Calculations on a Si dangling bond (backed by two Si and one Ge) with added H near the interface of SiO2 on Si0.75Ge0.25(110) strained to Si (distance from interface 2 into the Si0.75Ge0.25: 0.9 Å) with r2SCAN meta-GGA (remark: one site in one model; this method missed its lab check) yield a Si-H bond length (charge state 0) of 1.483 Å, a harmonic Si-H stretch wavenumber (charge state 0) of 2226 cm-1, an anharmonic Si-H stretch wavenumber (charge state 0) of 2161 cm-1, a harmonic Si-D stretch wavenumber (charge state 0) of 1602 cm-1 and an anharmonic Si-D stretch wavenumber (charge state 0) of 1568 cm-1.
Calculations on Si_3≡Si• + H near the SiO2/Si(001) interface (0.8 Å deep in Si, measured from interface 2) with r2SCAN meta-GGA (remark: one site in one model; this method missed its lab check) yield a Si-H bond length (charge state 0) of 1.484 Å, a harmonic Si-H stretch wavenumber (charge state 0) of 2217 cm-1, an anharmonic Si-H stretch wavenumber (charge state 0) of 2152 cm-1, a harmonic Si-D stretch wavenumber (charge state 0) of 1595 cm-1 and an anharmonic Si-D stretch wavenumber (charge state 0) of 1561 cm-1.
With r2SCAN meta-GGA, we obtain for an O vacancy with added H near the interface of amorphous Al2O3 on amorphous SiO2 (0.6 Å into the amorphous Al2O3 from interface 1) (remark: one site in one model; this method missed its lab check) a Si-H bond length (charge state +1) of 1.469 Å, a harmonic Si-H stretch wavenumber (charge state +1) of 2301 cm-1, an anharmonic Si-H stretch wavenumber (charge state +1) of 2241 cm-1, a harmonic Si-D stretch wavenumber (charge state +1) of 1656 cm-1 and an anharmonic Si-D stretch wavenumber (charge state +1) of 1624 cm-1.
Calculations on a Si dangling bond (backed by two Si and one Ge) with added H near the interface of HfO2/SiO2 on Si0.5Ge0.5(001) strained to Si (0.6 Å inside Si0.5Ge0.5 from its lower (001) interface with SiO2 (interface 4)) with r2SCAN meta-GGA (remark: one site in one model; this method missed its lab check) yield a Si-H bond length (charge state 0) of 1.476 Å, a harmonic Si-H stretch wavenumber (charge state 0) of 2280 cm-1, an anharmonic Si-H stretch wavenumber (charge state 0) of 2222 cm-1, a harmonic Si-D stretch wavenumber (charge state 0) of 1640 cm-1 and an anharmonic Si-D stretch wavenumber (charge state 0) of 1610 cm-1.
Calculations on gaseous (CH2SiH3)2⁺ (doublet, cation of: 1,4-disilabutane) with ωB97X-D3(BJ) yield a Si-H bond length of 1.474 Å, a C-Si bond length of 2.029 Å, a C-H bond length of 1.101 Å and a C-C distance of 1.454 Å.
Calculations on gaseous Si2H4⁻ (doublet, anion of: disilene) with ωB97X-D3(BJ) yield a Si-H bond length of 1.518 Å and a Si-Si distance of 2.308 Å.
Calculations on a Si dangling bond (backed by two Si and one O) with added H near the interface of La-doped HfO2/SiO2 on Si(001) (0.4 Å deep in Si, interface 4, bottom Si(001)/SiO2 interface) with r2SCAN meta-GGA (remark: one site in one model; this method missed its lab check) yield a Si-H bond length (charge state 0) of 1.485 Å, a harmonic Si-H stretch wavenumber (charge state 0) of 2194 cm-1, an anharmonic Si-H stretch wavenumber (charge state 0) of 2124 cm-1, a harmonic Si-D stretch wavenumber (charge state 0) of 1579 cm-1 and an anharmonic Si-D stretch wavenumber (charge state 0) of 1542 cm-1.
Calculations on N on Si's site with added H near the interface of pseudomorphic Si0.75Ge0.25 on Si(001) (3.7 Å deep in Si, measured from interface 1) with r2SCAN meta-GGA (remark: one site in one model; this method missed its lab check) yield a Si-H bond length (charge state 0) of 1.471 Å, a harmonic Si-H stretch wavenumber (charge state 0) of 2265 cm-1, an anharmonic Si-H stretch wavenumber (charge state 0) of 2170 cm-1, a harmonic Si-D stretch wavenumber (charge state 0) of 1630 cm-1 and an anharmonic Si-D stretch wavenumber (charge state 0) of 1581 cm-1.